Computed values

Within DFT-PBEsol, CoPd (space group Cmmm) (+1% uniaxial strain along [001]) is found to have a cell volume per atom of 12.7 A^3/atom.